wolframite-type ScNbO4 [P2/c] by r²SCAN => formation energy from the elements -3.4 eV/atom
α-Al2O3 [R-3c] by r2SCAN+rVV10 => ρ 4.00 g/cm3, energy above the lowest-energy combination of other phases -320 meV/atom, cohesive energy (E_coh) 6.58 eV/atom; vs experiment: density = 3970 kg/m³ (hexagonal), cohesive energy = 6.342 eV per atom (hexagonal, 0 K)